Calculated properties

We ran r2SCAN with HSE06 band edges on an aluminum dopant on a silicon site in thortveitite-type Y2Si2O7 and found that its trap level E_t − E_v (0/−) is 1.29 eV and its trap depth E_c − E_t (0/−) is 5.31 eV.

We ran r2SCAN with HSE06 band edges on a tantalum dopant on a molybdenum site in RbMoO3(IO3) (Pna21) and found that its trap level E_t − E_v (0/−) is 1.48 eV and its trap depth E_c − E_t (0/−) is 2.28 eV.

We ran HSE on a sulfur-site vacancy in BaPt2S3 (P41212) (Wyckoff 8b, (x, y, z) = (0.17, 0.26, 0.75)) (remark: further charges may be stable) and found that its trap level E_t − E_v (+/0) is 0.36 eV and its trap depth E_c − E_t (+/0) is 1.71 eV.

We ran HSE on interstitial Zn in MgZnO2 (Pmc21) (remark: further charges may be stable) and found that its trap level E_t − E_v (2+/+) is 3.37 eV and its trap depth E_c − E_t (2+/+) is 0.49 eV.

When a chlorine dopant on an oxygen site in Hf3ZrO8 (P-1) (Wyckoff position 2i (0.43, 0.35, 0.83)) is calculated with HSE (remark: further charges may be stable), the trap level E_t − E_v (+/0) is 4.86 eV and the trap depth E_c − E_t (+/0) is 0.65 eV.

When a native antimony interstitial in In3AlSb4 (I-42m) is calculated with r2SCAN+rVV10 with HSE06 band edges, the trap level E_t − E_v (+/0) is 0.50 eV, the trap depth E_c − E_t (+/0) is 0.33 eV, the trap level E_t − E_v (0/−) is 0.81 eV and the trap depth E_c − E_t (0/−) is 0.02 eV.

When a strontium-site vacancy in SrZn2As2 (P-3m1) is calculated with HSE, the trap level E_t − E_v (0/−) is 0.01 eV, the trap depth E_c − E_t (0/−) is 1.13 eV, the trap level E_t − E_v (−/2−) is 0.06 eV and the trap depth E_c − E_t (−/2−) is 1.08 eV.

When hydrogen at an interstitial site in monoclinic CaGa2O4 is calculated with r2SCAN with HSE06 band edges, the trap level E_t − E_v (+/−) is 3.98 eV and the trap depth E_c − E_t (+/−) is 0.90 eV.